When tetragonal Sc2Rh5InSi2 [P4/mbm, tetragonal] is calculated with DFT (r2SCAN), the EFG Vzz (Sc) is -1.76 ×10²¹ V/m², the ηQ(Sc) is 0.73, the magnitude of e²qQ/h at the Sc site is 9.38 MHz, the highest nuclear quadrupole resonance frequency of scandium is 1.90 MHz, the EFG Vzz (In) is 2.19 ×10²¹ V/m² and the ηQ(In) is 0.00.